Calculated properties

| Compound | Symmetry | System | Method | Remark | Result |
|---|---|---|---|---|---|
| wurtzite GaN | P63mc | Mn on Ga's site next to interstitial H, charge 0, spin 5/2, about C3v symmetry, nucleus: Ga with 4 N at 1.90 to 1.96 Å, 3.28 Å from the atom with the most spin, mean of 6 alike | HSE06 | the isotropic part lacks core polarization | ⁶⁹Ga isotropic hyperfine coupling 14.1 MHz; Ga-69 dipolar hyperfine constant A_dip (A∥ = A_iso + 2A_dip) 0.84 MHz |
| TiSi2 | Fddd | interstitial H next to a vacancy of Ti, with a the shortest axis and c the longest | r2SCAN | - | Ω_rel (supercell size: 192 sites) -1.8 Å³; separation between the defect atom and its nearest Si neighbour 1.72 angstrom; H–vacancy-centre distance 1.66 angstrom; net atomic charge of the H defect atom from Bader analysis -0.57 e |
| adsorbate-free MgO(100) | - | ordered monolayer of the alcohol C4H10O (R-OH → RO* + H*, R = butyl, H* on a surface anion), 4.55 molecules per nm², 2 per cell | rev-vdW-DF2 | this kind of calculation missed its lab check; such changes were mostly too negative; protons moved, so the layer isn't quite the equation's product | coating-induced vacuum level shift without band bending 0.04 eV |
| (0001) surface of fluorinated α-Al2O3, 10.2 F atoms/nm² | - | ligand transfer F* + GeCl4 → Cl* + GeFCl3, which hands Cl to a top Al atom (originally bonded to 2 O and 2 F), 1.37 nm² cell | r2SCAN+rVV10 | not checked against measurements; the starting site has a lower form | energy of the lowest-energy bound state located relative to the separated reactants -0.66 eV; ΔE (most strongly bound state found → separated products) 0.94 eV |
| α-In2Se3-type monolayer of Ga2SSe2 (Se-Ga-S-Ga-Se from the bottom) | - | relaxed from a polar start, fourfold metal below and sixfold above | r2SCAN+rVV10 | not checked against measurements | valence band maximum at 0.08 of the way from Γ to M relative to the upper vacuum level -6.579 eV; E_CBM at M w.r.t. the vacuum above the top surface -4.807 eV |
| (0001) surface of β-Si3N4 with 6.0 NH2 nm⁻² and 6.0 NH nm⁻² | - | etch step (*N)SiF3 + HF(g) + HF(g) → *NH + HF(g) + SiF4(g) (HF breaking the last Si-N back bond, with a second HF as the proton's relay; once the site has reacted with 2 HF; the site also has a dative bond), 1.50 nm² cell | RPBE//r2SCAN+rVV10 | r2SCAN+rVV10 missed its lab check on barriers; a higher saddle may lie on the way; a lower path may exist; the reference surface relaxed to a lower form; the saddle covers only a later part of the step; the saddle covers only part of the step | reverse activation barrier relative to the adsorbed products 2.51 eV |
| amorphous In-Ga mixed oxide with a molar In-to-Ga ratio of 2:1 | - | O atom (bonded to 4 In at 2.12 to 2.26 Å), defect-free, quenched sample 7 | LAK on r2SCAN geometries | such values missed their lab check; a learned potential made the glass | ¹⁷O quadrupole coupling C_Q (eQV_zz/h) 4.54 MHz |
| bare Ir(111) | - | O atom (bonded to C; O-C 1.18 Å; one of 4 alike) of intact adsorbed dicobalt hexacarbonyl tert-butylacetylene, coverage 0.63 per nm² | RPBE ΔSCF on r2SCAN+rVV10 geometries | not checked against measurements; partly dissociated, with a bond stretched by over 18%; at best metastable, as a reacted form is lower | ΔE_B(O 1s) + Φ(adsorbate-free surface), relative to gaseous Co2(CO)6(HC≡CtBu), O bonded to C -3.03 eV |
| OH-terminated amorphous InGaZnO4 (6.9 OH nm⁻²) | - | band of the Si-O stretch of O bonded to Ga and Si (mixed with the Ga-O stretch of O bonded to Ga and Si; one mode per cell) at the reacting site before the step O-SiH2(NHtBu)* + H2O → O-SiH2(OH)* + tBuNH2 (earlier: SiH2(NHtBu)2 binds at O-H and loses NHtBu as tBuNH2), 1.2 nm² cell | rev-vdW-DF2 | not checked against measurements; one small patch, and a learned potential made the glass | infrared band strength per cell for out-of-plane polarisation 13 km/mol |
| Σ17 (223) twin boundary in B20 CoSi | - | - | r2SCAN + Landauer transport | this method missed its lab check on pure metals' clean boundaries; a lower structure may exist; sensitive to the cell, as the crystal has few channels; may not be converged | RA 49.5 fΩ m²; R̄ 76.9 %; Landauer conductance per unit area 0.01552 ×10¹⁵ S/m² |
| adsorbate-free AlN(10-10) | - | recoil ejection of Al from the surface, kick 25° from the outward normal at a random open azimuth to the Al atom, which has 3 Al-N bonds to the surface and lies 0.21 Å below the highest atom, 0.93 nm² cell at 0 K | r2SCAN | - | mean Al–N anchoring bond length, pre-kick 1.81 angstrom; q(Al) of the kicked atom (Bader partitioning, before recoil) 2.32 e; mean Bader charge on the bonded N neighbors before the kick -2.37 e |
| amorphous In-Ga mixed oxide with a molar In-to-Ga ratio of 1:2 | - | O atom (neighbours Ga at 1.98 Å (which has 5 O), In at 2.13 Å (5 O), Ga at 2.14 Å (6 O), In at 2.22 Å (6 O)), defect-free, quenched sample 2, 1 eV broadening, energy scale calibrated to ZnO's measured peak | r2SCAN with a full core hole | such values missed their lab check; a learned potential made the glass | oxygen K-edge photoabsorption onset (defined by σ reaching 0.25 Mb) 531.99 eV; centre of gravity of the oxygen K-edge X-ray absorption spectrum over 528–548 eV 538.46 eV; O K-edge XANES peak energy (peak 1 of 2) 535.2 eV; O K-edge NEXAFS peak energy (2nd peak out of 2) 537.9 eV |
| amorphous In-Ga mixed oxide with a molar In-to-Ga ratio of 3:1 | - | In atom (bonded to 6 O and 1 H; to 6 O without the defect; 1.93 Å from the defect) at interstitial H (charge -1; as H on metal; nearest metals In at 1.8 Å, In at 1.9 Å, In at 2.9 Å, In at 3.2 Å and In at 3.3 Å) | r2SCAN | not checked against measurements; a learned potential made the glass; usually not the lowest form at this charge; without the cell's charged background, about 0.2 eV higher per unit of positive charge; with the core hole its sign may differ | In 1s BE shift (initial state only) vs. mean In BE of the defect-free film -0.30 eV; defect-induced initial-state shift in the In 1s binding energy of the same atom -0.01 eV |
| Bi-doped β-Ga2O3 (C2/m, 1.67% of Ga sites substituted, 6.3×10²⁰ cm⁻³) | - | periodic array of neutral dopants, site beside 6 O, at the undoped r2SCAN lattice, no spin-orbit coupling | LAK on r2SCAN geometries | not checked against measurements | doped-to-undoped conduction band velocity ratio at the filling level for one electron per dopant, corrected for supercell band folding 0.97; unfolded conduction-band spectral weight at the Fermi level expected for one electron per dopant 92 %; bismuth admixture in the conduction band at the level reached if each dopant gave one electron 0.9 %; wavefunction weight of the undoped conduction band on the replaced atom, at the nominal Fermi level for one electron per impurity atom 0.9 % |
| gas-phase dissociative electron attachment e⁻ + InH(NMe3) → In(NMe3)⁻ (as loosely held pieces) + H | - | - | r2SCAN-D4//ωB97X-D3(BJ) | not checked against measurements; another form is lower in this method | 0 K thermochemical limit for the reaction 2.38 eV |
| cobalt metal | P63/mmc | kink along the alternating A/B close-packed steps between (0001) terraces, unreconstructed, from the vicinal (-1 3 -2 18) surface with kinks 6.1 Å apart and terraces 7.7 Å wide, mean of the A and B steps, mean over the Co atoms with 11 neighbours within 2.92 Å | PBEsol | - | atomic shift from the bulk-truncated position perpendicular to the vicinal plane (positive toward the vacuum) 0.04 angstrom; mean signed deviation of bond lengths from their bulk values -0.2 %; centroid of the occupied d-projected DOS with respect to E_F -2.21 eV; magnetic moment on the atom 1.62 μB |